Computed values

Q: What does PBE give for Os2B3C [Pmn21]?
A: The longest B–neighbour distance in the first coordination sphere is 1.897 angstrom.

Task: estimate the PBEsol result for CoNiB [Fmmm] (at 8 GPa).
Answer: longest B–neighbour distance in the first coordination sphere 2.094 angstrom and ΔV/V -2.588 %

Task: estimate the PBE+D3(BJ) result for AlB3N4 [#25] (P = 1.5 GPa).
Answer: longest B–neighbour distance in the first coordination sphere 1.577 angstrom and ΔV/V -4.356 %

Task: estimate the PBEsol result for B2FeNi [#26].
Answer: longest B–neighbour distance in the first coordination sphere 2.150 angstrom

Task: estimate the r2SCAN result for β-WB [Cmcm] (at 5 GPa).
Answer: longest B–neighbour distance in the first coordination sphere 1.855 angstrom and ΔV/V -1.351 %

Q: What does PBE give for B2CoFe2Mn [#8] (+0.8% equibiaxial strain in (001))?
A: The longest B–neighbour distance in the first coordination sphere is 2.166 angstrom and the strain component in the direction normal to (001) is -0.529 %.

Q: What does PBEsol give for ZnB2CSi [Pmn21] (at 3 GPa)?
A: The longest B–neighbour distance in the first coordination sphere is 2.079 angstrom and the ΔV/V is -5.602 %.

Q: What does PBE give for B4Co3Fe [#6] (ε_[001] = +1.5%, uniaxial)?
A: The longest B–neighbour distance in the first coordination sphere is 1.825 angstrom and the mean transverse normal strain is -0.459 %.

Task: estimate the r2SCAN+D3(BJ) result for AlAs2B4N3 [#8] (P = 1 GPa).
Answer: longest B–neighbour distance in the first coordination sphere 1.517 angstrom and ΔV/V -3.233 %

Task: estimate the PBE result for B3O10SbZn4 [#8] (ε_[100] = +2%, uniaxial).
Answer: longest B–neighbour distance in the first coordination sphere 1.397 angstrom and mean transverse normal strain -0.623 %

Task: estimate the PBE result for B3CTi4 [#6] (+2.4% equibiaxial strain in (001)).
Answer: longest B–neighbour distance in the first coordination sphere 1.805 angstrom and strain component in the direction normal to (001) -1.135 %

Q: What does PBEsol give for CoB [Pnma] (-2.4% uniaxial strain along [100])?
A: The longest B–neighbour distance in the first coordination sphere is 2.113 angstrom and the mean transverse normal strain is 0.756 %.

Q: What does PBE give for B4Co3Ni5 [#38]?
A: The longest B–neighbour distance in the first coordination sphere is 2.265 angstrom.

Task: estimate the PBE result for B2CoFe [#38] (ε_[100] = -2%, uniaxial).
Answer: longest B–neighbour distance in the first coordination sphere 1.816 angstrom and mean transverse normal strain 0.753 %

Q: What does PBEsol give for InGa2BN4 [Cm] (at 10 GPa)?
A: The longest B–neighbour distance in the first coordination sphere is 1.759 angstrom and the ΔV/V is -4.827 %.

Task: estimate the rev-vdW-DF2 result for BN2Sb [#59] (P = 3 GPa).
Answer: longest B–neighbour distance in the first coordination sphere 1.519 angstrom and ΔV/V -3.660 %